First-principles data

With HSE06 hybrid DFT, we obtain for Ba2MnSbSe5 [Cmc21] a calculated energy band gap of 0.0 eV.